Simulation summary

When a (1 0 0) slab of ZnHgMg<sub>2</sub>S<sub>4</sub> (I-42m) (slab thickness = 11.3 Å) is calculated with DFT (PBEsol), the surface energy is 0.99 J/m².
When a (11-20) slab of AlAgY (P-6m2) (slab thickness = 11.4 Å) is calculated with DFT-LDA (remark: doubtful: it includes the strain energy of another functional's geometry), the surface energy is 1.42 J/m².
When a (1 0 0) slab of AgPt<sub>2</sub> (P2<sub>1</sub>/m) (slab thickness = 8.1 Å) is calculated with DFT (PBEsol), the surface energy is 1.57 J/m².
We ran PBEsol+D3(BJ) on the (100) surface of B2NP (P-4m2) (10.1 Å film) (remark: doubtful: it includes the strain energy of another functional's geometry) and found that its surface energy is 1.89 J/m².
When a (0 1 0) slab of Rh<sub>5</sub>RuY<sub>6</sub> (Cmmm) (slab thickness = 7.2 Å) is calculated with hybrid DFT (HSE06) (remark: doubtful: it includes the strain energy of another functional's geometry), the surface energy is 1.46 J/m².
We ran PET-OMat-S (machine-learned potential) on a (1 0 0) slab of Sn<sub>2</sub>Zn<sub>2</sub>Sr (P2<sub>1</sub>/m) (slab thickness = 9.4 Å) and found that its surface energy is 0.48 J/m².
We ran optPBE-vdW on a (1 0 0) slab of YTe<sub>2</sub> (P4/nmm) (slab thickness = 11.0 Å) (remark: doubtful: it includes the strain energy of another functional's geometry) and found that its surface energy is 0.50 J/m².
When a (0 0 1) slab of GaMgAs (C2) (slab thickness = 22.5 Å) is calculated with rVV10 (remark: doubtful: the cells may differ in a second way, such as a distortion that only some of them made, so their differences needn't come from the stated change), the surface energy is 0.43 J/m².
We ran MACE-MPA-0 (machine-learned potential) on a (1 0 1) slab of iridium(IV) oxide (IrO<sub>2</sub>) (P4<sub>2</sub>/mnm) (slab thickness = 12.9 Å) and found that its surface energy is 1.74 J/m².
When a (1 0 1) slab of InZn<sub>2</sub>Au<sub>2</sub> (I4/mmm) (slab thickness = 10.7 Å) is calculated with DFT (PBEsol), the surface energy is 0.93 J/m².
When the (100) surface of CdTe (P42/mnm) (11.9 Å film) is calculated with vdW-DF-cx (remark: doubtful: it includes the strain energy of another functional's geometry), the surface energy is 0.25 J/m².
We ran hybrid DFT (HSE06) on a (1 0 0) slab of Sn<sub>3</sub>Au<sub>3</sub>K (Pmmn) (slab thickness = 9.3 Å) (remark: doubtful: it includes the strain energy of another functional's geometry) and found that its surface energy is 0.46 J/m².
When a (1 1 0) slab of Ag<sub>2</sub>PtBa<sub>4</sub> (C2/m) (slab thickness = 9.0 Å) is calculated with DFT (r2SCAN), the surface energy is 0.55 J/m².
When a (1 0 0) slab of ScGeO (P4/nmm) (slab thickness = 9.2 Å) is calculated with MACE-MPA-0 (machine-learned potential), the surface energy is 0.87 J/m².
When a (0 0 1) slab of Zn<sub>3</sub>Hf<sub>2</sub> (Cmcm) (slab thickness = 6.3 Å) is calculated with PET-OMAD-S (machine-learned potential), the surface energy is 1.72 J/m².
We ran PET-OMat-S (machine-learned potential) on a (0 1 0) slab of CrMo<sub>4</sub>W<sub>4</sub> (Fmmm) (slab thickness = 9.3 Å) and found that its surface energy is 3.21 J/m².
When a (1 1 1) slab of In<sub>2</sub>Pd (Fm-3m) (slab thickness = 11.0 Å) is calculated with r2SCAN+D3(BJ), the surface energy is 1.09 J/m².
We ran DFT (r2SCAN) on a (0001) slab of Ta<sub>3</sub>C<sub>2</sub> (R-3c) (slab thickness = 9.9 Å) and found that its surface energy is 3.61 J/m².
We ran AM05 on a (1 0 0) slab of Ni<sub>2</sub>PdTi<sub>2</sub> (P4/mbm) (slab thickness = 6.7 Å) (remark: doubtful: it includes the strain energy of another functional's geometry) and found that its surface energy is 2.62 J/m².
We ran PET-MAD-S 1.6 (machine-learned potential) on a (1 1 0) slab of CuAg<sub>4</sub>La<sub>5</sub> (P4/mmm) (slab thickness = 10.4 Å) and found that its surface energy is 0.77 J/m².
When a (1 0 0) slab of Sc<sub>4</sub>CNO<sub>2</sub> (I4/mmm) (slab thickness = 4.5 Å) is calculated with HISS (remark: doubtful: it includes the strain energy of another functional's geometry), the surface energy is 1.30 J/m².
We ran mBEEF on a (11-20) slab of AuLiH<sub>2</sub> (R-3m) (slab thickness = 11.0 Å) (remark: doubtful: it includes the strain energy of another functional's geometry) and found that its surface energy is 0.25 J/m².
We ran r2SCAN+SOC on a (1 1 0) slab of AuPt<sub>2</sub> (I4/mmm) (slab thickness = 4.0 Å) (remark: doubtful: it includes the strain energy of another functional's geometry) and found that its surface energy is 1.79 J/m².
When a (0001) slab of W<sub>5</sub>Ta<sub>2</sub> (R-3m) (slab thickness = 12.9 Å) is calculated with rMS-RPBEl (remark: doubtful: it includes the strain energy of another functional's geometry), the surface energy is 3.63 J/m².
When the (110) surface of HfTiNbPd (P4mm) (4.6 Å film) is calculated with PET-MAD-S 1.6 (machine-learned potential), the surface energy is 1.93 J/m².
When the (010) surface of CaScNi2Al4 (Amm2) (10.0 Å film) is calculated with PET-OMat-S (machine-learned potential), the surface energy is 1.39 J/m².
We ran r2SCAN+SOC on the (10-10) surface of Pt3Cu2 (P-3m1) (7.0 Å film) (remark: doubtful: it includes the strain energy of another functional's geometry) and found that its surface energy is 2.17 J/m².
We ran HSE12 on a (11-20) slab of Al<sub>2</sub>EuGe<sub>2</sub> (P-3m1) (slab thickness = 8.4 Å) (remark: doubtful: it includes the strain energy of another functional's geometry) and found that its surface energy is 0.85 J/m².
We ran HISS on a (1 1 0) slab of Zn<sub>2</sub>Ba (Imma) (slab thickness = 6.3 Å) (remark: doubtful: it includes the strain energy of another functional's geometry) and found that its surface energy is 0.61 J/m².
We ran PET-OMAD-S (machine-learned potential) on a (1 1 0) slab of Zn<sub>3</sub>Au<sub>2</sub>Y<sub>3</sub> (Cmcm) (slab thickness = 8.1 Å) and found that its surface energy is 1.27 J/m².
When the (001) surface of HfFe4Ge6 (I-42m) (8.6 Å film) is calculated with r2SCAN+rVV10 (remark: doubtful: it includes the strain energy of another functional's geometry), the surface energy is 2.21 J/m².
We ran HSEsol on a (0 1 0) slab of HgCuSI (Pna2<sub>1</sub>) (slab thickness = 8.3 Å) (remark: doubtful: it includes the strain energy of another functional's geometry) and found that its surface energy is 0.27 J/m².